First-principles data

[DFT-LDA] Fe3Co [R-3m, #166], cobalt-site zinc, x_Zn = 12.5%: length of lattice vector a = 7.809 angstrom, c-axis length = 2.392 angstrom, ⟨dNN⟩ (dopant site, 8-fold coordination) = 2.433 angstrom, per-atom volume change ΔV/V0 = 0.378 %
[PBE+D3(BJ)] Cd2PI [R3m]: length of lattice vector a = 4.369 angstrom, c-axis length = 22.59 angstrom
[r²SCAN] ScInN2 [R-3m, #166]: length of lattice vector a = 3.253 angstrom, c-axis length = 31.61 angstrom
[GGA-PBE] TiSiC2 [P63mc, #186], carbon-site nitrogen (next to 1 Si and 3 Ti), 1 out of 16: length of lattice vector a = 3.229 angstrom, c-axis length = 10.41 angstrom, ⟨dNN⟩ (dopant site, 4-fold coordination) = 1.941 angstrom, per-atom volume change ΔV/V0 = -0.546 %